Nb [Fd-3m, No. 227] | GFN1-xTB (tight binding) | energy relative to the body-centred cubic (bcc) structure: 229.9 meV/atom
face-centered cubic Mo | MACE-MPA-0 (machine-learned potential) | energy relative to the body-centred cubic (bcc) structure: 421.0 meV/atom
hexagonal close-packed V | PET-OMat-S (machine-learned potential) | energy relative to the body-centred cubic (bcc) structure: 241.6 meV/atom
Cr [Fm-3m, No. 225] | MACE-MPA-0 (machine-learned potential) | energy relative to the body-centred cubic (bcc) structure: 380.6 meV/atom
hcp Pd [P63/mmc] | GFN1-xTB (tight binding) | energy relative to the body-centred cubic (bcc) structure: -5.58 meV/atom